## Bi4Sb4Te5Se7 (P2/m)
LDA results
remark: doubtful: it includes the strain energy of another functional's geometry
E_mix (ref. BiSbTe3 and BiSbSe3, both C2/m): -4.214 meV/atom

## Bi4Sb4TeSe11 (Pm)
PBE+D3(BJ) results
E_mix (ref. BiSbTe3 and BiSbSe3, both C2/m): -3.715 meV/atom